compound & system & functional & remark & result \\
\hline
reaction Ru(EtCp)2* → Ru(cyclo[C(CHCH3)CHCHCHCH])(EtCp)* + H* on Al-terminated RuAl(100) precovered with 13.6 H per nm² & 1.61 nm² cell & harmonic transition-state theory on RPBE//rev-vdW-DF2 & may be too fast, as any rise to the separated fragments isn't counted & log10 k$_{fwd}$ (s⁻¹) at 200 °C -0.4; log10 k$_{fwd}$ (s⁻¹) at 300 °C 1.8; log10 k$_{fwd}$ (s⁻¹) at 400 °C 3.4 \\
CH$_3$OH* → CH$_2$OH* + H* on Ir(111) precovered with 1.9 hfac nm⁻² & 1.61 nm² cell, hfac: hexafluoroacetylacetonate & harmonic transition-state theory on optB88-vdW//rev-vdW-DF2 & the same calculation in rev-vdW-DF2 missed its lab check on clean surfaces' barriers & log10 k$_{fwd}$ (s⁻¹) at 200 °C 2.7; log10 k$_{fwd}$ (s⁻¹) at 300 °C 4.4; log10 k$_{fwd}$ (s⁻¹) at 400 °C 5.6; log₁₀(k_−1/s⁻¹), reverse step, per site with θ = 1 for each reacting adsorbate, T = 300 °C 6.0 \\
bond scission in adsorbed CH$_3$N yielding CH$_2$N* + H* on the Ni/Si termination of NiSi(010) (Miller indices for b < a < c) & - & harmonic transition-state theory on rev-vdW-DF2 & this method missed its lab check on barriers; the barrier may be too low, as DFT didn't follow the whole path & log10 k$_{fwd}$ (s⁻¹) at 200 °C 1.0; log10 k$_{fwd}$ (s⁻¹) at 300 °C 3.0; log10 k$_{fwd}$ (s⁻¹) at 400 °C 4.5; log₁₀(k_−1/s⁻¹), reverse step, per site with θ = 1 for each reacting adsorbate, T = 300 °C 6.9 \\
reaction Mo(CH2CHCH2)(Cp)* → Mo(Cp)* + CH2CHCH2* on Mo(111) & - & harmonic transition-state theory on r2SCAN+rVV10//rev-vdW-DF2 & the same calculation in rev-vdW-DF2 missed its lab check on barriers; an adsorbate's ring lies on the surface, and has nearly left its metal; the barrier may be too low, as DFT didn't follow the whole path & log10 k$_{fwd}$ (s⁻¹) at 200 °C 10.8; log10 k$_{fwd}$ (s⁻¹) at 300 °C 11.1; log10 k$_{fwd}$ (s⁻¹) at 400 °C 11.4 \\
the reaction CH3C(C)NH2* → CH2C(C)NH2* + H* on Co/Si-terminated CoSi2(110) & - & harmonic transition-state theory on rev-vdW-DF2 & this method missed its lab check on barriers; the barrier may be too low, as DFT didn't follow the whole path & log10 k$_{fwd}$ (s⁻¹) at 200 °C 0.6; log10 k$_{fwd}$ (s⁻¹) at 300 °C 2.5; log10 k$_{fwd}$ (s⁻¹) at 400 °C 3.7; log₁₀(k_−1/s⁻¹), reverse step, per site with θ = 1 for each reacting adsorbate, T = 300 °C 7.3 \\
surface reaction CH$_3$CH$_2$I_ads → C$_2$H$_5$_ads + I_ads on Ru(0001) with 5.9 × 10¹⁴ cm⁻² of preadsorbed CH$_3$ & 1.02 nm² cell & harmonic transition-state theory on rev-vdW-DF2 & this method missed its lab check on clean surfaces' barriers & log10 k$_{fwd}$ (s⁻¹) at 200 °C 12.5; log10 k$_{fwd}$ (s⁻¹) at 300 °C 12.8; log10 k$_{fwd}$ (s⁻¹) at 400 °C 12.9; log₁₀(k_−1/s⁻¹), reverse step, per site with θ = 1 for each reacting adsorbate, T = 300 °C -0.4 \\
breakdown of RhCl(CO)$_2$* into RhCl(CO)* and CO* on an Rh(211) surface carrying a preadsorbed Cl layer of 5.6 atoms per nm² & 1.07 nm² cell & harmonic transition-state theory on optB88-vdW//rev-vdW-DF2 & the same calculation in rev-vdW-DF2 missed its lab check on clean surfaces' barriers; the layer rearranges into a higher form than its reference, and a lower one may exist; may be too fast, as any rise to the separated fragments isn't counted & log10 k$_{fwd}$ (s⁻¹) at 200 °C 7.9; log10 k$_{fwd}$ (s⁻¹) at 300 °C 8.8; log10 k$_{fwd}$ (s⁻¹) at 400 °C 9.3 \\
reaction Ni(iPr-amd)2* → Ni(iPr-amd)* + iPr-amd* on Al/Ni-terminated NiAl(110) precovered with 1.8 CH3CH(CH2)CH3 per nm² & 1.64 nm² cell, iPr-amd: N,N'-diisopropylacetamidinate & harmonic transition-state theory on optB88-vdW//rev-vdW-DF2 & the same calculation in rev-vdW-DF2 missed its lab check on clean surfaces' barriers; the barrier may be far too high, as the path may not begin at the reactant's lowest pose; the surface itself rearranges; the layer rearranges into a higher form than its reference, and a lower one may exist; may be too fast, as any rise to the separated fragments isn't counted & log10 k$_{fwd}$ (s⁻¹) at 200 °C -3.1; log10 k$_{fwd}$ (s⁻¹) at 300 °C -0.4; log10 k$_{fwd}$ (s⁻¹) at 400 °C 1.6 \\
dissociation of adsorbed cyclo[CH(SiI)CHCHCHCH] into adsorbed Cp and SiI on the Si-terminated C49-TiSi$_2$(021) surface (lattice parameters a < c < b) & - & harmonic transition-state theory on optB88-vdW//rev-vdW-DF2 & the same calculation in rev-vdW-DF2 missed its lab check on barriers & log10 k$_{fwd}$ (s⁻¹) at 200 °C 7.7; log10 k$_{fwd}$ (s⁻¹) at 300 °C 8.8; log10 k$_{fwd}$ (s⁻¹) at 400 °C 9.6; log₁₀(k_−1/s⁻¹), reverse step, per site with θ = 1 for each reacting adsorbate, T = 300 °C 7.4 \\
Al(C$_2$H$_5$)Cl* → Al(C$_2$H$_5$)* + Cl* on θ-CuAl$_2$(101) (Al/Cu-terminated) & - & harmonic transition-state theory on rev-vdW-DF2 & this method missed its lab check on barriers; the surface itself rearranges & log10 k$_{fwd}$ (s⁻¹) at 200 °C 9.5; log10 k$_{fwd}$ (s⁻¹) at 300 °C 10.0; log10 k$_{fwd}$ (s⁻¹) at 400 °C 10.3; log₁₀(k_−1/s⁻¹), reverse step, per site with θ = 1 for each reacting adsorbate, T = 300 °C 9.8 \\